Computed values

* gas-phase dissociative ionization e⁻ + TeMe(CF3) → TeMe + CF3⁺ + 2 e⁻: CCSD(T)//ωB97X-D3(BJ) (remark: not checked against measurements) 0 K thermochemical threshold energy 11.27 eV
* Ru(0001)-(2×2) with 0.25 ML of O in hcp sites, O atom (bonded to N) of intact adsorbed N2O, surface concentration Γ = 0.99 nm⁻²: RPBE ΔSCF on r2SCAN+rVV10 geometries (remark: at best metastable, as a reacted form is lower) O 1s core-level binding energy (CLBE, Fermi-level reference, aligned to one measured peak) 533.36 eV
* AsH3 on Si(100)(2×1) with a single OH and a single H on each dimer, the OH groups aligned on one side of the row, molecular adsorbate, areal density 0.85 nm⁻²: r2SCAN+rVV10 net charge of the adsorbed species by Bader partitioning 0.04 e, vacuum level shift upon adsorption -0.04 eV
* isolated neutral F–As atom pair, vs. E_cm, classical scattering on the repulsive part of V(r), lowest state found: scalar-relativistic PBE0 (remark: not checked against measurements) momentum-transport cross section for collisions at 100 eV 2.55 Å², momentum-transport cross section for collisions at 300 eV 1.55 Å², momentum-transport cross section for collisions at 1000 eV 0.733 Å², momentum-transport cross section for collisions at 3000 eV 0.331 Å²
* molybdenum thermal ALD on Mo(110), precursor Mo(C6H6)(CO)3, second reactant O3, third reactant H2, doses: 10 Pa for 2 s then 100 Pa for 10 s then 100 Pa for 10 s, with 5 s purges: a mean-field microkinetic model on RPBE//rev-vdW-DF2 (worse than guessing on published processes) (remark: this model missed its lab check; the model has no sink for the precursor's carbon, so any that stays limits growth; saturation is unsure, as dense layers rebuild the surface; near this end, growth that counts as self-limited may still rise with the dose) onset temperature of the ALD window in a scan from 50 to 400 °C 175 °C
* solid Ga(C9H21Sb)(tBu)3 (C9H21Sb has SMILES C[CH](C)[Sb]([CH](C)C)[CH](C)C), P21/c molecular crystal with 4 formula units in the primitive unit cell: rev-vdW-DF2 (remark: this method missed its lab check on differences between like compounds; this functional's sublimation energies depend on the pseudopotentials) sublimation energy at 0 K without ZPE 136.2 kJ/mol, ΔH_sub(298 K) estimated as ΔE_static − 2RT 131.3 kJ/mol, E_coh (relative to isolated molecules at the in-crystal geometry) 139.6 kJ/mol, intramolecular energy change on going from the crystal conformation to the relaxed gas-phase conformation -3.4 kJ/mol
* isolated neutral V–Ir atom pair, lowest state found, referenced to the free atoms: scalar-relativistic r2SCAN (remark: not checked against measurements; r2SCAN's free V atom has a configuration that isn't the lowest in CCSD(T); lacks spin-orbit coupling, which matters here) two-body interaction energy at 1 Å separation 132.6 eV, two-body interaction energy at 1.1 Å separation 77.98 eV, two-body interaction energy at 1.2 Å separation 44.69 eV, two-body interaction energy at 1.3 Å separation 24.03 eV, two-body interaction energy at 1.4 Å separation 11.58 eV, two-body interaction energy at 1.5 Å separation 4.196 eV
* the reaction TiBr2* + H* → TiBr* + HBr* on Si-terminated C54-TiSi2(111): r2SCAN+rVV10//rev-vdW-DF2 (remark: the same calculation in rev-vdW-DF2 missed its lab check) ΔE‡ from the separately adsorbed reactants 1.49 eV
* Sc(C2H5)I2* → ScI2* + C2H5* on Al/Sc-terminated Al3Sc(111): harmonic transition-state theory on rev-vdW-DF2 (remark: this method missed its lab check on barriers) log10 k_fwd (s⁻¹) at 200 °C 7.0, log10 k_fwd (s⁻¹) at 300 °C 8.1, log10 k_fwd (s⁻¹) at 400 °C 8.8, log10 of the backward rate constant in site⁻¹ s⁻¹ at 300 °C and unit coverages 10.3
* atomic Cl adsorbed on bare CoSi2(111), ending in a Si-Co-Si trilayer, at an adsorbate coverage of 0.91 per square nanometre: r2SCAN+rVV10 surface distortion energy 0.19 eV, interaction energy between the deformed adsorbate and the deformed surface -3.64 eV, nonlocal correlation contribution to the adsorption energy (dispersion) -0.15 eV, ΔZPVE upon adsorption 0.03 eV, highest adsorbate harmonic frequency 453 1/cm
* cubic diamond (C), complex of the hydrogen interstitial and a carbon self-interstitial, charge +1, Cs symmetry, local vibrational mode: the 3rd highest of 6 found about its light atoms, a bend or wag of H across its bond to C: r2SCAN harmonic vibrational frequency 1832 1/cm, harmonic frequency with ¹³C substituted for ¹²C at the defect C atom 1807 1/cm, wavenumber ν̃ in the harmonic approximation (C-13 replacing one C-12 atom 1.30 Å away from the defect's C) 1813 1/cm
* alpha-Al2O3 (R-3c, #167), magnesium interstitial, defect charge +2, concentration 1e20 cm⁻³, carrier-phonon scattering not included: HSE06 (partly with r2SCAN force constants) + T-matrix and Boltzmann transport (remark: the same calculation in r2SCAN missed its lab check on dopants that give free carriers; the defect's scattering is probably a little low) mean phonon-defect scattering rate τ⁻¹ at a frequency of 2 THz 0.78 ns⁻¹, mean phonon-defect scattering rate τ⁻¹ at a frequency of 3 THz 4.0 ns⁻¹, mean phonon-defect scattering rate τ⁻¹ at a frequency of 4 THz 14 ns⁻¹, mean phonon-defect scattering rate τ⁻¹ at a frequency of 6 THz 130 ns⁻¹, mean phonon-defect scattering rate τ⁻¹ at a frequency of 8 THz 180 ns⁻¹, mean phonon-defect scattering rate τ⁻¹ at a frequency of 12 THz 190 ns⁻¹